DFT results

Calculations on Ta2Re2STe7 in P3m1 with TASK yield a calculated band gap of 0.0 eV.